Computed values

rev-vdW-DF2 run on β-Si3N4(0001) with 6.0 NH2 and 6.0 NH per nm², band of the bend of NH bonded to two Si (the higher in wavenumber of 2 such; one mode per cell) at the reacting site before the step N-H* + SiMe2(NMe2)2 → N-SiMe(NMe2)2* + CH4, 1.5 nm² cell (remark: not checked against measurements) finished: infrared intensity per cell for polarization perpendicular to the surface = 8.3 km/mol
rev-vdW-DF2 run on Si(110) covered with hydrogen except at the reacting site, band of the symmetric Si-Cl stretch of Cl bonded to Si (mixed with the Si-Si stretch of SiH bonded to two Cl and Si; one mode per cell) at the reacting site after the step SiHCl3(g) → SiHCl2* + Cl* (at two bonded surface atoms (bare Si and bare Si)), in-plane cell area of 1.3 nm² (remark: not checked against measurements; the product may have lower forms) finished: infrared intensity per cell for polarization perpendicular to the surface = 31 km/mol
DFT (PBEsol) run on a-SiO₂ surface at a coverage of 4.1 OH/nm², band of the umbrella of CH3 bonded to N (2 modes per cell) at the reacting site after the step O-H* + SiMe3(NMe2) → O-SiMe2(NMe2)* + CH4, in-plane cell area of 1.5 nm² (remark: not checked against measurements; one small patch, and a learned potential made the glass; the product may have lower forms; rough, from few k-points) finished: in-plane IR intensity per cell (x + y) = 13 km/mol